First-principles data

an unsupported 5-cation-layer (111) slab cleaved from ferroelectric o-HfO₂ (Pca21) (top and bottom surfaces each with 5 adsorbed H₂O per 45 Å² cell, polar direction c) was studied in PBEsol on r²SCAN+rVV10 geometries (remark: not checked against measurements; includes the effect of the field from its faces' net charge), where its surface excess energy per unit area relative to the parent crystal and gaseous H₂O at 0 K, averaged over both sides equals -0.493 J/m^2 and its E_rel w.r.t. monoclinic P21/c bulk and H₂O(g) at 0 K equals -78.3 meV per cation.